Co solute at the fcc Ir Σ5 (001) twist grain boundary, one segregated atom for every 0.74 nm² of boundary by r2SCAN (remark: not checked against measurements) → energy change on moving the solute from a substitutional site in bulk Ir to its most stable site on either fracture surface -0.25 eV